{"compound": "KWO(P2O7)", "space_group": "P21/c, monoclinic", "method": "r²SCAN+U shifted to the HSE06 gap", "refractive index at 589 nm (at 13° from a)": 1.70, "refractive index at 589 nm (along b)": 1.70, "refractive index at 589 nm (at 10° from c)": 1.81}
{"compound": "Cu2HfAl", "space_group": "P63/mmc, hexagonal", "method": "r2SCAN", "absorption of a small sphere in water (400 to 700 nm) [μm²/μm³]": 13, "absorption of a small sphere in water (700 to 1350 nm) [μm²/μm³]": 4.8}
{"compound": "CoSeO3·H2O", "space_group": "P21/c, monoclinic", "method": "r²SCAN+U+rVV10", "elastic constant (C11) [GPa]": 113, "elastic constant (C12) [GPa]": 35.8, "elastic constant (C13) [GPa]": 10.6, "elastic constant (C22) [GPa]": 106, "elastic constant (C23) [GPa]": 15.8, "elastic constant (C33) [GPa]": 32.0}
{"compound": "LiIn2VCl5", "space_group": "Cmc21, orthorhombic", "method": "r²SCAN+U+rVV10", "calculated least direct gap [eV]": 1.69}
{"compound": "TlPuSn2Br8", "space_group": "P-1, triclinic", "method": "r²SCAN+U", "site moments (Pu) [μB]": 4.82}
{"compound": "CsRbSnTe3", "space_group": "P-1, triclinic", "method": "r²SCAN+rVV10", "electrons per atom (filled shells, Sn 5p)": 2.3, "electrons per atom (filled shells, Te 5s)": 1.8, "band centre from the valence band top (filled shells, Te 5s) [eV]": -9.95, "electrons per atom (filled shells, Te 5p)": 4.7, "band centre from the valence band top (filled shells, Te 5p) [eV]": -1.17}
{"compound": "YMg11Cu", "space_group": "C2/m, monoclinic", "method": "r2SCAN", "colour CIELAB (L*)": 90, "colour CIELAB (a*)": 0.00, "colour CIELAB (b*)": -1, "colour CIELAB (C*)": 1}
{"compound": "K3PaO4", "space_group": "P2/c, monoclinic", "method": "HSE06", "calculated band gap [eV]": 5.23}